compound & symmetry & functional & a-axis length [Å] & b-axis lattice constant [Å] & lattice constant c [Å] & D$_{calc}$ [g/cm^3] & mean NN distance [Å] & conventional unit cell angle β [°] \\
\hline
SnSi3CGe3 & Cm & GGA-PBEsol & 12.56 & 3.841 & 6.626 & 4.565 & 2.186 & 99.76 \\